| formula | space group | functional | result |
|---|---|---|---|
| Ni5Pt6In | P2/m, no. 10 | r2SCAN meta-GGA | average volume per atom 13.9 Å^3/atom |
| CrNp2Cl8 | C2/m, no. 12 | r²SCAN+U+rVV10 shifted to the HSE06 gap | zero-frequency electronic refractive index 1.90; high-frequency dielectric constant ε_∞ 3.59; index of refraction at 589 nm 1.94; optical birefringence (λ → ∞) 0.142; birefringence at 589 nm 0.175; ν_d 25 |